With MACE-MPA-0 (machine-learned potential), we obtain for HfSi (hafnium monosilicide) [F-43m] an energy relative to the Pnma phase of 1336 meV atom⁻¹.